Calculated properties

1. PrBr2 (space group R3m, #160): r²SCAN+rVV10 shifted to the HSE06 gap (remark: 4f levels left out) calculated optical absorption onset relative to Eg 0.84 eV, photon energy at which the direct absorption coefficient reaches 10 μm⁻¹ 1.93 eV, direct-transition absorption coefficient α(589 nm) 13 per μm, ideal solar cell efficiency η (thickness L = 0.5 μm, direct absorption) 10.2 %
2. Sr2PbSnO6 (space group P2_1/c, #14): r²SCAN shifted to the HSE06 gap calculated optical absorption onset relative to Eg 0.34 eV, photon energy at which the direct absorption coefficient reaches 10 μm⁻¹ 2.96 eV, direct-transition absorption coefficient α(589 nm) 0.00 per μm, ideal solar cell efficiency η (thickness L = 0.5 μm, direct absorption) 8.6 %
3. RbLiMoCl6 (space group C2): r²SCAN+U+rVV10 shifted to the HSE06 gap calculated optical absorption onset relative to Eg 0.12 eV, photon energy at which the direct absorption coefficient reaches 10 μm⁻¹ 3.10 eV, direct-transition absorption coefficient α(589 nm) 0.00 per μm, ideal solar cell efficiency η (thickness L = 0.5 μm, direct absorption) 18.2 %
4. TlSbO4 (space group Cmmm, #65): r²SCAN shifted to the HSE06 gap calculated optical absorption onset relative to Eg 0.81 eV, photon energy at which the direct absorption coefficient reaches 10 μm⁻¹ 2.99 eV, direct-transition absorption coefficient α(589 nm) 1.9 per μm, ideal solar cell efficiency η (thickness L = 0.5 μm, direct absorption) 17.7 %
5. Mn2O(PO4) (space group P-1, #2): r²SCAN+U shifted to the HSE06 gap calculated optical absorption onset relative to Eg 0.03 eV, photon energy at which the direct absorption coefficient reaches 10 μm⁻¹ 2.12 eV, direct-transition absorption coefficient α(589 nm) 7.4 per μm, ideal solar cell efficiency η (thickness L = 0.5 μm, direct absorption) 24.5 %
6. AgCrSnS3 (space group Cmcm, #63): r²SCAN shifted to the HSE06 gap calculated optical absorption onset relative to Eg 0.34 eV, photon energy at which the direct absorption coefficient reaches 10 μm⁻¹ 1.81 eV, direct-transition absorption coefficient α(589 nm) 15 per μm, ideal solar cell efficiency η (thickness L = 0.5 μm, direct absorption) 22.8 %
7. ordered Sn0.5Ge0.5Te (space group R-3m, #166): r²SCAN+rVV10 shifted to the HSE06 gap calculated optical absorption onset relative to Eg 0.05 eV, photon energy at which the direct absorption coefficient reaches 10 μm⁻¹ 0.83 eV, direct-transition absorption coefficient α(589 nm) 160 per μm, ideal solar cell efficiency η (thickness L = 0.5 μm, direct absorption) 11.2 %
8. disilver oxide (Ag2O) (space group Ibam, #72): r²SCAN shifted to the HSE06 gap calculated optical absorption onset relative to Eg 0.50 eV, photon energy at which the direct absorption coefficient reaches 10 μm⁻¹ 1.84 eV, direct-transition absorption coefficient α(589 nm) 12 per μm, ideal solar cell efficiency η (thickness L = 0.5 μm, direct absorption) 18.2 %
9. SrGaAsO (space group P6_3mc, #186): r²SCAN shifted to the HSE06 gap calculated optical absorption onset relative to Eg 0.01 eV, photon energy at which the direct absorption coefficient reaches 10 μm⁻¹ 2.40 eV, direct-transition absorption coefficient α(589 nm) 0.00 per μm, ideal solar cell efficiency η (thickness L = 0.5 μm, direct absorption) 19.0 %
10. LiBiBr4 (space group C2/m, #12): r²SCAN shifted to the HSE06 gap + SOC calculated optical absorption onset relative to Eg 0.17 eV, photon energy at which the direct absorption coefficient reaches 10 μm⁻¹ 2.80 eV, direct-transition absorption coefficient α(589 nm) 0.00 per μm, ideal solar cell efficiency η (thickness L = 0.5 μm, direct absorption) 11.9 %
11. Sb4(P2Se6)3 (space group P2_1/c, #14): r²SCAN+rVV10 shifted to the HSE06 gap calculated optical absorption onset relative to Eg 0.16 eV, photon energy at which the direct absorption coefficient reaches 10 μm⁻¹ 2.52 eV, direct-transition absorption coefficient α(589 nm) 0.061 per μm, ideal solar cell efficiency η (thickness L = 0.5 μm, direct absorption) 17.1 %
12. Rb2NiVS4 (space group Fddd): r²SCAN+rVV10 shifted to the HSE06 gap calculated optical absorption onset relative to Eg 0.14 eV, photon energy at which the direct absorption coefficient reaches 10 μm⁻¹ 2.06 eV, direct-transition absorption coefficient α(589 nm) 18 per μm, ideal solar cell efficiency η (thickness L = 0.5 μm, direct absorption) 18.7 %
13. SrYAgSe3 (space group Pnma, #62): r²SCAN+rVV10 shifted to the HSE06 gap calculated optical absorption onset relative to Eg 0.33 eV, photon energy at which the direct absorption coefficient reaches 10 μm⁻¹ 3.42 eV, direct-transition absorption coefficient α(589 nm) 0.00 per μm, ideal solar cell efficiency η (thickness L = 0.5 μm, direct absorption) 9.7 %
14. CaMgSe2 (space group P4/mmm): r²SCAN shifted to the HSE06 gap calculated optical absorption onset relative to Eg 0.20 eV, photon energy at which the direct absorption coefficient reaches 10 μm⁻¹ 3.75 eV, direct-transition absorption coefficient α(589 nm) 0.00 per μm, ideal solar cell efficiency η (thickness L = 0.5 μm, direct absorption) 13.0 %
15. TlAgSe (space group Pnma, #62): r²SCAN shifted to the HSE06 gap calculated optical absorption onset relative to Eg 0.29 eV, photon energy at which the direct absorption coefficient reaches 10 μm⁻¹ 1.80 eV, direct-transition absorption coefficient α(589 nm) 20 per μm, ideal solar cell efficiency η (thickness L = 0.5 μm, direct absorption) 26.0 %
16. KPtPaS3 (space group Cmcm, #63): r²SCAN shifted to the HSE06 gap calculated optical absorption onset relative to Eg 0.20 eV, photon energy at which the direct absorption coefficient reaches 10 μm⁻¹ 2.11 eV, ideal solar cell efficiency η (thickness L = 0.5 μm, direct absorption) 25.7 %
17. C4H16Fe3N4Se4 (space group C2/c, #15): r²SCAN+rVV10 shifted to the HSE06 gap calculated optical absorption onset relative to Eg 0.09 eV, photon energy at which the direct absorption coefficient reaches 10 μm⁻¹ 2.47 eV, direct-transition absorption coefficient α(589 nm) 0.00 per μm, ideal solar cell efficiency η (thickness L = 0.5 μm, direct absorption) 15.8 %
18. K3Ce3PaS8 (space group R-3m, #166): r²SCAN+rVV10 shifted to the HSE06 gap calculated optical absorption onset relative to Eg 0.09 eV, photon energy at which the direct absorption coefficient reaches 10 μm⁻¹ 4.54 eV, direct-transition absorption coefficient α(589 nm) 6.2 per μm, ideal solar cell efficiency η (thickness L = 0.5 μm, direct absorption) 23.0 %
19. ZrSeS (space group P6_3mc, #186): r²SCAN+rVV10 shifted to the HSE06 gap calculated optical absorption onset relative to Eg 0.62 eV, photon energy at which the direct absorption coefficient reaches 10 μm⁻¹ 2.14 eV, direct-transition absorption coefficient α(589 nm) 7.4 per μm, ideal solar cell efficiency η (thickness L = 0.5 μm, direct absorption) 14.0 %
20. Ba2MnRuO6 (space group C2/m, #12): r²SCAN+U shifted to the HSE06 gap calculated optical absorption onset relative to Eg 0.03 eV, photon energy at which the direct absorption coefficient reaches 10 μm⁻¹ 2.03 eV, direct-transition absorption coefficient α(589 nm) 13 per μm, ideal solar cell efficiency η (thickness L = 0.5 μm, direct absorption) 31.3 %
21. LaTm3S6 (space group P2_1/m, #11): r²SCAN shifted to the HSE06 gap (remark: 4f levels left out) calculated optical absorption onset relative to Eg 0.78 eV, photon energy at which the direct absorption coefficient reaches 10 μm⁻¹ 3.74 eV, direct-transition absorption coefficient α(589 nm) 0.029 per μm, ideal solar cell efficiency η (thickness L = 0.5 μm, direct absorption) 8.3 %
22. CrPHS (space group R3m, #160): r²SCAN+rVV10 shifted to the HSE06 gap calculated optical absorption onset relative to Eg 0.00 eV, photon energy at which the direct absorption coefficient reaches 10 μm⁻¹ 1.22 eV, direct-transition absorption coefficient α(589 nm) 19 per μm, ideal solar cell efficiency η (thickness L = 0.5 μm, direct absorption) 33.3 %
23. Sr2MgBiSb (space group Cmc2_1, #36): r²SCAN+rVV10 shifted to the HSE06 gap calculated optical absorption onset relative to Eg 0.31 eV, photon energy at which the direct absorption coefficient reaches 10 μm⁻¹ 2.25 eV, direct-transition absorption coefficient α(589 nm) 5.4 per μm, ideal solar cell efficiency η (thickness L = 0.5 μm, direct absorption) 23.5 %
24. InSbTe3 (space group Pnma, #62): r²SCAN+rVV10 shifted to the HSE06 gap calculated optical absorption onset relative to Eg 0.31 eV, photon energy at which the direct absorption coefficient reaches 10 μm⁻¹ 1.63 eV, direct-transition absorption coefficient α(589 nm) 26 per μm, ideal solar cell efficiency η (thickness L = 0.5 μm, direct absorption) 21.8 %
25. Ra2PbSe3 (space group Immm): r²SCAN shifted to the HSE06 gap + SOC calculated optical absorption onset relative to Eg 0.06 eV, photon energy at which the direct absorption coefficient reaches 10 μm⁻¹ 2.26 eV, direct-transition absorption coefficient α(589 nm) 0.00 per μm, ideal solar cell efficiency η (thickness L = 0.5 μm, direct absorption) 18.5 %
26. C7H6S4 (space group P2_1/c, #14): r²SCAN+rVV10 shifted to the HSE06 gap calculated optical absorption onset relative to Eg 0.06 eV, photon energy at which the direct absorption coefficient reaches 10 μm⁻¹ 2.72 eV, direct-transition absorption coefficient α(589 nm) 0.00 per μm, ideal solar cell efficiency η (thickness L = 0.5 μm, direct absorption) 9.4 %
27. Li2SrAsH (space group Cmcm, #63): r²SCAN shifted to the HSE06 gap calculated optical absorption onset relative to Eg 0.41 eV, photon energy at which the direct absorption coefficient reaches 10 μm⁻¹ 2.82 eV, direct-transition absorption coefficient α(589 nm) 0.00 per μm, ideal solar cell efficiency η (thickness L = 0.5 μm, direct absorption) 13.1 %
28. Cs3InGa8 (space group I-4m2, #119): r²SCAN shifted to the HSE06 gap calculated optical absorption onset relative to Eg 0.21 eV, photon energy at which the direct absorption coefficient reaches 10 μm⁻¹ 0.92 eV, direct-transition absorption coefficient α(589 nm) 51 per μm, ideal solar cell efficiency η (thickness L = 0.5 μm, direct absorption) 14.9 %
29. BiMnS2Br (space group C2/m, #12): r²SCAN shifted to the HSE06 gap calculated optical absorption onset relative to Eg 0.33 eV, photon energy at which the direct absorption coefficient reaches 10 μm⁻¹ 3.12 eV, direct-transition absorption coefficient α(589 nm) 0.00 per μm, ideal solar cell efficiency η (thickness L = 0.5 μm, direct absorption) 6.4 %
30. C9H8ClN9O6 (space group P-1): r²SCAN+rVV10 shifted to the HSE06 gap calculated optical absorption onset relative to Eg 0.01 eV, photon energy at which the direct absorption coefficient reaches 10 μm⁻¹ 2.57 eV, direct-transition absorption coefficient α(589 nm) 0.00 per μm, ideal solar cell efficiency η (thickness L = 0.5 μm, direct absorption) 11.5 %
31. paramelaconite (Cu4O3): r²SCAN shifted to the HSE06 gap calculated optical absorption onset relative to Eg 0.07 eV, photon energy at which the direct absorption coefficient reaches 10 μm⁻¹ 2.90 eV, direct-transition absorption coefficient α(589 nm) 0.00 per μm, ideal solar cell efficiency η (thickness L = 0.5 μm, direct absorption) 10.9 %
32. KSrSb (space group P4/nmm): r²SCAN+rVV10 shifted to the HSE06 gap calculated optical absorption onset relative to Eg 0.13 eV, photon energy at which the direct absorption coefficient reaches 10 μm⁻¹ 2.39 eV, direct-transition absorption coefficient α(589 nm) 2.4 per μm, ideal solar cell efficiency η (thickness L = 0.5 μm, direct absorption) 21.0 %